DFT results

formula	space group	case	functional	result	experiment
WO3	Pbcn	uniaxial strain ∥ [100]: +1%, transverse dimensions constant	hybrid DFT (HSE06)	computed smallest direct gap 2.806 eV; energy relative to the unstrained cell 0.434 meV/atom; uniaxial stress, positive in tension 1.486 GPa	unstrained WO3 (P21/c): smallest direct gap = 3.5 eV (direct optical gap, photoelectrochemical)
ordered In0.25Ga0.25Al0.5N	R-3m	under an applied pressure of 20 GPa	DFT (r2SCAN)	volume 9 Å³/atom	-